DFT results

PBE0-D3(BJ)//ωB97X-D3(BJ) gives the electron-impact fragmentation of NbF2Cl gas into the cation NbF2⁺ and the atomic anion Cl⁻ (remark: not checked against measurements) a thermochemical onset at 0 K of 8.96 eV.
r2SCAN+rVV10 with HSE06 band edges gives nitrogen replacing arsenic (N(As)) in ZB InAs (with the pure elements as reservoirs) (remark: not checked against measurements) a defect formation energy at mid-gap of 1.54 eV and a most stable charge state with the Fermi level at midgap of 0.00 e.
LDA gives wurtzite-type AlN with lanthanum on 16.7% of the cation sites, filling adjoining basal planes sequentially (stress-free, Al40La8N48 cell, uniform polarization reversal through the layered hexagonal structure) (remark: not checked against measurements) an energy barrier to polarisation reversal, ΔEb of 344.4 meV per formula unit, an energy of the switched state relative to the initial state, with the dopant sites unchanged of 0.1 meV per formula unit and a ferroelectric polarization Ps along c, half of the total reversal 2P_s of 121.8 μC/cm².
HISS gives Cl on O's site in amorphous In-Ga oxide (In:Ga = 1:2) (at an O site originally bonded to Ga at 1.94 Å, Ga at 1.97 Å, In at 2.19 Å) (remark: a learned potential made the glass; not checked against measurements; one site in one model) a reaction energy for filling the oxygen vacancy with ½Cl2 (charge state 0 → +1, Fermi level at the CBM, negative if favorable) of -2.26 eV and a reaction energy for filling the oxygen vacancy with ½Cl2 (charge state +2 → +1, Fermi level at the CBM, negative if favorable) of -2.40 eV.
HSE06 gives cobalt replacing zirconium (Co(Zr)) in monoclinic ZrO2 (net spin 4 μB at charge -1 and 3 μB at charge -2) (remark: the host also self-traps holes; such values missed their lab check) a free-to-bound emission linewidth at 0 K (hole capture in charge state -2) of 0.51 eV.
r2SCAN + Boltzmann transport with a constant mean free path predicts that beta-MoGe2 [I4/mmm] (r2SCAN structure) (remark: this method missed its lab check; the mean Hall coefficient's sign depends on the scattering that is assumed; the bands' parts of the mean Hall coefficient nearly cancel, so unequal scattering could change even its sign) has a normal Hall coefficient at 295 K (low field along a, negative for n-type conduction) of -23.8 ×10⁻¹⁰ m³/C, an ordinary Hall resistivity per unit field ρH/B at 295 K for weak B along c (negative for electron-like conduction) of 41.2 ×10⁻¹⁰ m³/C and a direction-averaged ordinary low-field Hall coefficient RH at 295 K (negative for electrons) of -2.12 ×10⁻¹⁰ m³/C.
r2SCAN-D4/SMD//B3LYP-D4 with no outer waters predicts that the aqueous conversion of [B(C2H3O2)(OH)2] (trigonal planar, singlet, ligand bound by 1 carboxyl O) to [B(C2H3O2)(OH)2(H2O)] (tetrahedral, singlet, ligand bound by 1 carboxyl O) (balanced by liquid water; ligand, in any protonation state: acetate) (remark: not checked against measurements) has a ΔG° at 25 °C of 23.8 kJ mol⁻¹.
r2SCAN+rVV10 gives I at the P site of monolayer black phosphorus (free-standing) (remark: depends on the cell's size; not checked against measurements) a formation energy when neutral (from solid I and black P) of 1.41 eV and a formation energy when neutral (with P from the monolayer itself and the rest from the elements) of 1.51 eV.